Computed values

VCo$_{3}$Si$_{8}$ (space group Cmmm) was studied in DFT-LDA, where its DOS within ~0.4 eV of E$_{F}$ equals 0.500 states/eV per atom.
Within RPBE, TaV$_{2}$WO$_{8}$ (space group Cmm2) (remark: not the ground state) is found to have a DOS within ~0.4 eV of E$_{F}$ of 0.339 states/eV per atom, a degree of spin polarisation around E$_{F}$ of 33.42 % and a largest on-site spin moment of 1.640 μ_B.
Within DFT-LDA, In$_{2}$Ga$_{3}$AuSb$_{6}$ (space group P3m1) is found to have a DOS within ~0.4 eV of E$_{F}$ of 0.274 states/eV per atom.
Hf$_{6}$C$_{5}$ (space group C2/m) was studied in DFT-LDA, where its DOS within ~0.4 eV of E$_{F}$ equals 0.237 states/eV per atom.
PdNiSi$_{2}$ (space group Pmm2) (uniaxial strain ε = -1.5% along [001]) was studied in DFT (PBE) (remark: doubtful), where its DOS within ~0.4 eV of E$_{F}$ equals 0.287 states/eV per atom, its E$_{strained}$ − E$_{unstrained}$ equals 2.086 meV atom⁻¹ and its uniaxial stress (tension positive) equals -3.715 GPa.
Within LAK, Nb$_{2}$WCrN$_{4}$ (space group Amm2) is found to have a DOS within ~0.4 eV of E$_{F}$ of 0.192 states/eV per atom, a degree of spin polarisation around E$_{F}$ of 63.51 % and a largest on-site spin moment of 2.396 μ_B.
Pd2Ni3 (space group Immm) (no spin) was studied in DFT (PBE) (remark: doubtful), where its DOS within ~0.4 eV of E$_{F}$ equals 1.898 states/eV per atom.
Nb2CN (space group Imma) was studied in LAK, where its DOS within ~0.4 eV of E$_{F}$ equals 0.343 states/eV per atom.
CoNi3Si8 (space group Cmmm) was studied in DFT (PBE), where its DOS within ~0.4 eV of E$_{F}$ equals 0.194 states/eV per atom.
Within DFT (PBEsol), La3TiSc2O9 (space group Cmmm) (on the lattice of La3TiAl2O9) is found to have a DOS within ~0.4 eV of E$_{F}$ of 0.304 states/eV per atom.
Ta4CN (space group P31m) (+1% biaxial strain in the (0001) plane, other dimensions held) was studied in DFT (PBEsol), where its DOS within ~0.4 eV of E$_{F}$ equals 0.341 states/eV per atom, its E$_{strained}$ − E$_{unstrained}$ equals 5.097 meV atom⁻¹ and its average in-plane stress (tensile positive) equals 6.537 GPa.
Within DFT (PBE), Ti$_{3}$Mo$_{3}$Co$_{7}$ (space group R3m) (+1.5% (11-20) biaxial strain) is found to have a DOS within ~0.4 eV of E$_{F}$ of 1.236 states/eV per atom.
Within r2SCAN+D3(BJ), GaTaTe4 (space group P2/m) is found to have a DOS within ~0.4 eV of E$_{F}$ of 0.462 states/eV per atom.
Within DFT (PBEsol), YBi$_{2}$ (space group Cmce) is found to have a DOS within ~0.4 eV of E$_{F}$ of 0.403 states/eV per atom.
ZnCo$_{2}$Te$_{4}$ (space group Fd-3m) was studied in DFT (PBEsol), where its DOS within ~0.4 eV of E$_{F}$ equals 0.530 states/eV per atom.
TaNbVN$_{3}$ (space group Pm) (biaxially strained by +2.4% in the (100) plane, cell otherwise fixed) was studied in DFT (PBE), where its DOS within ~0.4 eV of E$_{F}$ equals 0.147 states/eV per atom, its E$_{strained}$ − E$_{unstrained}$ equals 27.83 meV atom⁻¹ and its average in-plane stress (tensile positive) equals 17.52 GPa.
CaMg$_{14}$Nb (space group P-6m2) (+1.6% (0001) biaxial strain) was studied in DFT (PBEsol), where its DOS within ~0.4 eV of E$_{F}$ equals 0.615 states/eV per atom, its E$_{strained}$ − E$_{unstrained}$ equals 3.262 meV atom⁻¹ and its average in-plane stress (tensile positive) equals 1.395 GPa.
Within DFT (PBEsol), ordered BaSi$_{1.5}$Ge$_{0.5}$ (space group C222) is found to have a DOS within ~0.4 eV of E$_{F}$ of 0.334 states/eV per atom and a ΔE vs. Imm2 order of -1.863 meV atom⁻¹.
Sr3TiRuO7 (space group #107) (lattice fixed to that of Sr3HfRuO7) was studied in DFT (PBE) (remark: doubtful), where its DOS within ~0.4 eV of E$_{F}$ equals 0.241 states/eV per atom.
CaMn$_{2}$P$_{2}$ (space group P-3m1) (in the ferromagnetic phase) was studied in DFT (PBE), where its DOS within ~0.4 eV of E$_{F}$ equals 0.702 states/eV per atom, its degree of spin polarisation around E$_{F}$ equals 1.70 % and its largest on-site spin moment equals 1.710 μ_B.
RhCo$_{3}$ (space group P-6m2) (20 GPa) was studied in DFT (PBEsol), where its DOS within ~0.4 eV of E$_{F}$ equals 1.113 states/eV per atom and its largest on-site spin moment equals 1.540 μ_B.
NbZrCrN3 (space group I4mm) (-0.5% biaxial strain in the (001) plane) was studied in DFT (PBE), where its DOS within ~0.4 eV of E$_{F}$ equals 0.405 states/eV per atom, its E$_{strained}$ − E$_{unstrained}$ equals 0.903 meV atom⁻¹ and its average in-plane stress (tensile positive) equals -2.687 GPa.
PbRu3O8 (space group C2/m) (-1% uniaxial strain along [001]) was studied in r2SCAN meta-GGA, where its DOS within ~0.4 eV of E$_{F}$ equals 0.549 states/eV per atom.
Mn$_{5}$Si$_{3}$ (space group P6$_{3}$/mcm) (biaxially strained by +3% in the (0001) plane, cell otherwise fixed) was studied in DFT (PBEsol), where its DOS within ~0.4 eV of E$_{F}$ equals 1.262 states/eV per atom, its E$_{strained}$ − E$_{unstrained}$ equals 34.32 meV atom⁻¹ and its average in-plane stress (tensile positive) equals 16.00 GPa.
BaNi$_{2}$GeAs (space group C2/m) (ordered, space group C2/m, 44% unlike pairs) was studied in WC, where its DOS within ~0.4 eV of E$_{F}$ equals 0.624 states/eV per atom.
Ag$_{6}$AsPO$_{8}$ (space group P23) (16 GPa) was studied in DFT (PBEsol) (remark: doubtful), where its DOS within ~0.4 eV of E$_{F}$ equals 0.076 states/eV per atom.
Within r2SCAN meta-GGA, Ti4Co3Ni5Sn4 (space group P-43m) (on the lattice of V4Co3Ni5Sn4) (remark: doubtful: the average over energy may be far from the value at the Fermi level itself, and can even change the other way) is found to have a DOS within ~0.4 eV of E$_{F}$ of 0.807 states/eV per atom.
Within r2SCAN+rVV10, WMo2VSe8 (space group P-6m2) (+1% biaxial strain in the (0001) plane) is found to have a DOS within ~0.4 eV of E$_{F}$ of 0.117 states/eV per atom, a degree of spin polarisation around E$_{F}$ of -19.01 % and a largest on-site spin moment of 1.096 μ_B.
RuCoSi (space group Pm) was studied in DFT (PBEsol), where its DOS within ~0.4 eV of E$_{F}$ equals 0.912 states/eV per atom.
Mo3CrN4 (space group P-3m1) was studied in r2SCAN meta-GGA, where its DOS within ~0.4 eV of E$_{F}$ equals 0.553 states/eV per atom.
Within DFT (PBE), NiMn$_{2}$Te$_{4}$ (space group Fd-3m) (remark: doubtful) is found to have a DOS within ~0.4 eV of E$_{F}$ of 0.587 states/eV per atom, a degree of spin polarisation around E$_{F}$ of 29.68 % and a largest on-site spin moment of 3.451 μ_B.
Within optB86b-vdW, Zn$_{6}$B$_{2}$C$_{3}$O$_{3}$ (space group Pmm2) is found to have a DOS within ~0.4 eV of E$_{F}$ of 0.179 states/eV per atom.